First-principles data

Within r2SCAN, Y2Zn3Ga5 (Ibam, orthorhombic) is found to have a worst-axis resistivity scaling figure of merit ρ0 × λ of 28.4 ×10⁻¹⁶ Ω m².
Within r2SCAN, Eu(OH)At (Pnma, orthorhombic) is found to have an electron occupation of the 1s subshell per hydrogen atom of 0.3, an occupied H 1s band centre relative to the VBM of -8.86 eV, an electron occupation of the 6p subshell per astatine atom of 5.3 and an occupied At 6p band centre relative to the VBM of -4.16 eV.